Computed values

## gaseous MoCl4Br⁻, triplet, anion of: bromotetrachloromolybdenum
ωB97X-D3(BJ) results
largest Cl–Mo–Cl bond angle: 120 deg

## gaseous Mo(iPr)Cl5, name: pentachloro(isopropyl)molybdenum
ωB97X-D3(BJ) results
largest Cl–Mo–Cl bond angle: 162 deg

## gaseous Mo(iPr)Cl5⁻, doublet, anion of: pentachloro(isopropyl)molybdenum
ωB97X-D3(BJ) results
largest Cl–Mo–Cl bond angle: 170 deg